Computed values

Formula & Symmetry & Theory & net spin moment [Bohr magnetons per atom] \\
\hline
cubic BaPd$_4$Ge$_{12}$ & Im$\bar{3}$, #204 & r2SCAN & 0.00 \\